Computed values

[r2SCAN+rVV10] hydroxylated α-cristobalite SiO2(101) (single silanols, 4.9 OH/nm²), reaction O-AlEt2* + H → O-AlEt* + C2H6 (ligand's removal by a hydrogen atom; following O-H* + AlEt3 → O-AlEt2* + C2H6; the grafted Al is bonded to one O and one OH of the surface), periodic cell with a 1.63 nm² cross section: ZPE contribution to Ea (from the adsorbed state) = 0.06 eV, ΔE_ZPE of the TS, referenced to infinitely separated reactants = 0.07 eV, ZPE correction to the pre-reaction adsorption energy = 0.01 eV, ΔZPE (separated reactants → separated products) = 0.26 eV